Calculated properties

Task: estimate the rev-vdW-DF2 result for Nb_6/SiO₂(101) (α-cristobalite, 2.4 OSiMe3 nm⁻², 2.4 OH nm⁻²) (lowest form found, unreacted with the surface) (remark: the same calculation in r2SCAN+rVV10 missed its lab check; may include a change of the surface itself; an atom lies within the surface; rests on an intact structure that is metastable against reacting with the surface; the program warned about an electronic state; a cluster reacted with the surface in this method; the flat form isn't level).
Answer: E_bind per atom, free-atom reference (positive = stable) 4.71 eV

Task: estimate the r2SCAN result for (111) cleavage of AlN (aluminum nitride) (space group F4̄3m) (cut between atomic planes 1.89 Å apart, with Al outermost on one side and N on the other).
Answer: decohesion stress at 0.15 Å opening without atomic relaxation 32.5 GPa, decohesion stress at 0.3 Å opening without atomic relaxation 48.5 GPa, decohesion stress at 0.45 Å opening without atomic relaxation 54.7 GPa, decohesion stress at 0.6 Å opening without atomic relaxation 55.9 GPa, decohesion stress at 0.8 Å opening without atomic relaxation 53.3 GPa and decohesion stress at 1.05 Å opening without atomic relaxation 46.6 GPa

Q: What does LAK on r2SCAN geometries give for an In atom (bonded to 6 O; to 5 O without the defect; 3.92 Å from the defect) at an O vacancy holding one H (charge -1; as H on metal; the missing O was bonded to 4 In; nearest metals In at 1.9 Å, In at 1.9 Å, In at 2.2 Å, In at 2.7 Å and In at 3.9 Å) in amorphous In-Ga-Zn-O (In:Ga:Zn = 4:1:1) (remark: such values missed their lab check, which had only other elements; a learned potential made the glass; it may ionize in a larger cell; metals trap two of the electrons, and in HSE06 such forms are almost never as stable as charge +1)?
A: The ¹¹⁵In quadrupole coupling C_Q (eQV_zz/h) is -198 MHz.

Task: estimate the binary-encounter-Bethe (BEB) theory on G0W0 levels//ωB97X-D3(BJ) result for gaseous Cr(CO)6 (name: hexacarbonylchromium) (remark: not checked against measurements).
Answer: total electron ionization cross section at 10 eV 0.485 Å², total electron ionization cross section at 12 eV 1.05 Å², total electron ionization cross section at 15 eV 1.90 Å², total electron ionization cross section at 20 eV 5.43 Å², total electron ionization cross section at 30 eV 12.2 Å² and total electron ionization cross section at 50 eV 18.8 Å²

Task: estimate the r2SCAN+rVV10 on rescaled rev-vdW-DF2 geometries result for B diffusion from a deeper to a shallower site at Al/Co-terminated CoAl(110) (1.5 B atoms/nm², from its most stable site 2.15 to 4.3 Å deep to that up to 2.15 Å deep) (remark: not checked against measurements; the slab may have a lower magnetic state; a whole plane shifted sideways, so it may depend on the slab's size; not the effective barrier, as the route passes a lower minimum that would trap the atom).
Answer: energy of the saddle point relative to the starting site, without zero-point energy 0.63 eV

Task: estimate the harmonic transition-state theory on optB88-vdW//rev-vdW-DF2 result for the Ru(0001) surface step CH₃CH₂I(a) → C₂H₅(a) + I(a) (1.9 MeCp/nm² preadsorbed) (1.59 nm² cell) (remark: the same calculation in rev-vdW-DF2 missed its lab check on clean surfaces' barriers; any barrier to entering the layer is left out; further bonds break past the saddle).
Answer: log10(reaction probability per collision from the gas) at 300 °C, site blocking by the layer ignored 0.0

Q: What does HISS give for a near-interface P–H complex (P on the Si site) in Si₃N₄/Si(001) (9.3 Å into the Si from interface 1) (remark: one site in one model; the passivant doesn't stay bonded at the defect; its depth differs with its charge; the same calculation in HSE06 missed its lab check)?
A: The ε(+1/0) − E_VBM, Si is 0.55 eV.

Task: estimate the r2SCAN result for a Zn atom (bonded to 4 O and 1 H; to 5 O without the defect; 1.76 Å from the defect) at an O vacancy holding one H (charge +1; as H on metal; the missing O was bonded to 1 In, 1 Ga and 2 Zn; nearest metals Zn at 1.8 Å, Zn at 1.9 Å, In at 2.2 Å, Ga at 2.3 Å and Zn at 3.4 Å) in amorphous In-Ga-Zn-O (In:Ga:Zn = 2:1:3) (remark: such values missed their lab check; a learned potential made the glass).
Answer: ⁶⁷Zn NMR quadrupolar coupling parameter C_Q -15.0 MHz and asymmetry parameter η of the electric field gradient tensor 0.88

Q: What does HSE06 give for a gold substitutional on gallium in InGaZnO₄ (IGZO) (space group P2/m) (Ga and Zn ordered in rows, charge -1, spin 1/2, about Cs symmetry, nucleus: Zn with 5 O at 1.99 to 2.12 Å, 3.13 Å from the atom with the most spin, mean of 2 alike)?
A: The C_Q(⁶⁷Zn) is -11.2 MHz, the η_Q is 0.78, the net spin within the atom's Voronoi cell is -0.001 electrons, the s-projected spin magnetization within the atom's PAW sphere is -0.001 electrons and the l = 1 component of the spin population in the atom's PAW sphere is -0.001 electrons.

Task: estimate the r2SCAN+rVV10 result for the reaction Si-O + H2S → Si-SH + H-O of one molecule with one Si-O bond in phosphosilicate glass with one P to eight Si (modelled as Si32P4O74) (at one 1.62 Å bond picked as typical, with the attacked Si bonded to 4 O, and the leaving O to 2 Si at an angle of 148° to the bond) (remark: barely checked against measurements; the glass is a bond-switching model; probably about 0.2 eV too low, to judge by coupled cluster on molecules).
Answer: transition-state energy relative to the gas-phase molecule and pristine glass 2.24 eV and E_act with respect to the molecule's most favorable state next to the bond 1.48 eV

Q: What does r2SCAN+rVV10 give for the reaction Zn (adatom) + Ga (top layer) → Zn (top layer) + Ga (adatom) (incorporation of an adatom) on clean GaSb(110) (1.58 nm² cell)?
A: The Bader charge of the Zn atom in the top layer is 0.34 e.

Q: What does r2SCAN+rVV10 give for bilayer In₂S₃ in the α-In₂Se₃ structure with oppositely polarized layers (octahedral sides inward, AbBcA BaCcB stacking) (at -4% biaxial strain, sites lettered from the bottom, anions in capitals) (remark: not checked against measurements; a layer's own planes slip at some shifts, so it may keep its form only by symmetry)?
A: The computed E_gap is 1.48 eV.

Task: estimate the r2SCAN+rVV10 result for a short-circuited W(110)/wurtzite Al₀.₆₇Sc₀.₃₃N(0001)/W(110) capacitor (8 cation planes thick, ordered alloy with zigzag chains of the rarer cation, bcc W strained to fit the film, abrupt single-domain model, with 1/3 N removed for each outermost cation at its top interface, polarized toward the top interface, planes counted from the interface that the polarization points away from) (remark: not checked against measurements).
Answer: out-of-plane polar cation–anion displacement δ_z in cation plane 1 0.54 Å, out-of-plane polar cation–anion displacement δ_z in cation plane 2 0.51 Å, out-of-plane polar cation–anion displacement δ_z in cation plane 3 0.51 Å, out-of-plane polar cation–anion displacement δ_z in cation plane 4 0.51 Å, out-of-plane polar cation–anion displacement δ_z in cation plane 5 0.51 Å and out-of-plane polar cation–anion displacement δ_z in cation plane 6 0.51 Å

Task: estimate the LDA result for zinc-blende-type Al₀.₆₇Sc₀.₃₃N alloyed with Mg and Si at cation fractions of 8.33% and 8.33%, respectively (stress-free, one quasi-random Al24Sc16Si4Mg4N48 cell) (remark: not checked against measurements).
Answer: energy difference from the wurtzite phase, E − E_wurtzite 88.4 meV per formula unit

Q: What does r2SCAN+rVV10 give for a 0°-aligned MgCl₂-on-SnS₂ heterobilayer with AbC-BcA stacking order (sites lettered from the bottom, anions in capitals, strained to a common lattice) (remark: not checked against measurements)?
A: The computed E_gap is 1.93 eV.

Q: What does r2SCAN+rVV10 give for the band of the antisymmetric C-H stretch of CH3 bonded to N (2 modes per cell) at the reacting site before the step NMe2* + H* → HNMe2 (earlier: HNMe2 dissociates at a bond to H) on clean Mo(110) (1.1 nm² cell) (remark: not checked against measurements)?
A: The absolute IR intensity A per cell (E-field perpendicular to the surface) is 1.1 km/mol.